rutile GeO2 (space group P42/mnm), Mo on Ge's site, charge 0, spin 1, about D2h symmetry, nucleus: Ge with 6 O at 1.86 to 1.92 Å, 2.92 Å from the atom with the most spin, mean of 2 alike | PBEsol on HSE06 geometries | quadrupole coupling eQVzz/h of ⁷³Ge: -19.8 MHz | net spin on the atom (in its Voronoi cell): 0.017 electrons